Simulation summary

compound, case, theory, SiO(CH3) displacement along the outward normal at t = 49.55 fs [angstrom], SiO(CH3) displacement along the outward normal at t = 58.26 fs [angstrom], SiO(CH3) displacement along the outward normal at t = 67.58 fs [angstrom], SiO(CH3) displacement along the outward normal at t = 77.88 fs [angstrom]
(101) face of α-cristobalite SiO2 with 4.9 OCH3 per square nanometre, "recoil ejection of SiO(CH3) from the surface, kick along the outward normal to the group SiO(CH3) as a whole, which has 3 Si-O bonds to the surface and whose Si lies 3.33 Å below the highest atom, 1.63 nm² cell at 0 K, one trajectory after a recoil of 31.68 eV", r2SCAN molecular dynamics, 3.54, 4, 4.51, 5.04